DFT results

| Compound | Symmetry | Case | Theory | Remark | Result |
|---|---|---|---|---|---|
| the reaction 1/2 [RuCl2(CO)3]2(g) + 1/3 B2H6(g) → Ru(s) + 2/3 BCl3(g) + 3 CO(g) + H2(g) | - | - | r2SCAN+rVV10//rev-vdW-DF2 | this method missed its lab check, putting depositions too far uphill | electronic reaction energy 2.59 eV; reaction free energy with each gas at 1 bar (200 °C) -0.31 eV; reaction free energy with each gas at 1 bar (300 °C) -0.84 eV; reaction free energy with each gas at 1 bar (400 °C) -1.37 eV |
| bare Pt(111) | - | reaction Hf(MeCp)2Me2 → C14H19Hf* + H* (by C-H scission; Hf(MeCp)2Me2 = dimethylbis(methylcyclopentadienyl)hafnium), 1.07 nm² cell | RPBE//r2SCAN+rVV10 | r2SCAN+rVV10 missed its lab check on barriers; a lower path may exist; its electronic state is in doubt | transition-state energy (relative to the separated reactants) 1.58 eV |
| CuAl2 | I4/mcm | antisite disorder, long-range order parameter 0.51, where 1 is ordered and 0 random, atoms at rest, averaged over directions | PBEsol + Kubo-Greenwood | not checked against measurements; the lattice partly rebuilt itself on relaxing; a cell changed shape, which a film might not allow | residual resistivity 35.1 μΩ cm |
| one Zn atom on free-standing graphene with a divacancy whose 4 rim atoms are replaced by N and O in turn | - | at its deepest site | r2SCAN+rVV10 | - | distance from the sheet's mid-plane 0.00 Å; Bader charge of Zn 1.29 e; Hirshfeld moment of Zn 0.00 μB; net spin moment 0 μB; shortest Zn-N distance 1.89 Å; shortest Zn-O distance 1.99 Å |
| polar orthorhombic (Pca21) HfO2 with Lu on 12.5% of the cation sites and Ta on 12.5% of the cation sites | - | stress-free, one quasi-random Hf24Lu4Ta4O64 cell, single domain, axis 1 the long one and 3 along the polarization as counted from fluorite | LDA | not checked against measurements | elastic constant C44 93 GPa; elastic constant C55 97 GPa; elastic constant C66 139 GPa |
| Ca-substituted polar orthorhombic HfO2 with Ca on 3.12% of cation sites and 1.56% of the O sites vacant to compensate it | - | single-domain (111) epitaxial film at +2% in-plane biaxial strain, single Hf31CaO63 SQS, 1 ∥ long axis, 3 ∥ polarization defined relative to the fluorite phase | r2SCAN | not checked against measurements | elastic constant C11 269 GPa; elastic constant C22 377 GPa; elastic constant C33 379 GPa; elastic constant C23 113 GPa; elastic constant C13 68 GPa; elastic constant C12 98 GPa |
| hydroxylated m-ZrO2(-111) slab carrying 4.5 bridging OH per nm² | - | reaction O-H* + Hf(MeCp)2Me2 → O-Hf(MeCp)Me2* + MeCpH (Hf(MeCp)2Me2 = dimethylbis(methylcyclopentadienyl)hafnium), supercell area 1.33 nm², p_gas = 10 Pa | transition-state theory on optB88-vdW//r2SCAN+rVV10 | r2SCAN+rVV10 missed its lab check on sticking probabilities; a lower path may exist; with estimated vibrations | log10 of the rate constant of the reaction from the adsorbed state in s⁻¹ (250 °C) 1.7 |
| clean (001) face of TiSi2 in the C54 structure | - | C atom (bonded to 3 H and Ga) of intact adsorbed GaMe3, at a coverage of 0.64/nm² | r2SCAN+rVV10 | the thin slab distorts; the surface is metastable, as it has a lower form; at best metastable, as a reacted form is lower | bond length C-H 1.09 Å; bond length C-Ga 1.99 Å; height above the adsorbate-free surface's top heavy atom 3.2 Å |